First-principles data

Within HSE03, a neutral oxygen interstitial defect ($\mathrm{O_{i}}$) in KNaTiF$_{6}$ in P312 (27-atom supercell) is found to have a theoretical widest gap in the density of states around E$_{F}$ of 4.896 eV and a theoretical E$_{LUMO}$ − E$_{HOMO}$ of 4.896 eV.
A neutral Cu interstitial in CsCuSe4 in P212121 (48-atom cell) was studied in HSE06 hybrid DFT, where its theoretical widest gap in the density of states around E$_{F}$ equals 0.371 eV and its theoretical E$_{LUMO}$ − E$_{HOMO}$ equals 0.000 eV.